Q: What does PBE0@PBE give for a sheet of Bi2Te2Se?
A: The E_vac − E_VBM is 5.98 eV.